DFT results

- calcium mercury chloride CaHg3Cl8 (Cm): r2SCAN+rVV10 Hg 5d electron count per atom (filled states) 10, DOS-weighted average of E − E_VBM over occupied Hg 5d states -5.31 eV, Cl 3p electron count per atom (filled states) 5.6, DOS-weighted average of E − E_VBM over occupied Cl 3p states -1.69 eV
- strontium chromium titanium oxide Sr2CrTiO6 (C2/m): r2SCAN+U shear modulus μ 111 GPa, elastic modulus 279 GPa, Poisson's ratio 0.25, density 5.34 g cm⁻³, inverse volume compressibility 188 GPa, A_U 0.06
- potassium silver arsenide K3Ag3As2 (R-3m): r2SCAN+rVV10 shifted to the HSE06 gap long-wavelength refractive index 2.82, ε_∞ 7.93, index of refraction at 589 nm 3.53, birefringence Δn at long wavelengths 0.098, 589 nm birefringence 0.411, direct optical absorption onset E_onset at 1 μm⁻¹ 1.65 eV
- Sr2Rh6P5 (I4/mmm): r²SCAN reflectivity at 450 nm 43 %, reflectivity at 550 nm 47 %, reflectivity at 633 nm 47 %, reflectivity at 650 nm 48 %
- Rb2Zn(CO3)2 (C2/m): r²SCAN nearest-neighbour bond length d(C–O) 1.25 angstrom, nearest-neighbour bond length d(Zn–O) 1.99 angstrom, nearest-neighbour bond length d(Rb–O) 2.87 angstrom
- BaSrMgZn (P4mm): r²SCAN reflectivity at 450 nm 57 %, reflectivity at 550 nm 59 %, reflectivity at 633 nm 54 %, reflectivity at 650 nm 54 %
- Mg-In-Al compound Mg5In6Al (Immm): r²SCAN DOS at the Fermi level 0.36 per eV per atom
- PdAsO4·H2O (C2/c): r²SCAN nearest-neighbour bond length d(H–O) 1.00 angstrom, nearest-neighbour bond length d(As–O) 1.69 angstrom, nearest-neighbour bond length d(Pd–O) 2.00 angstrom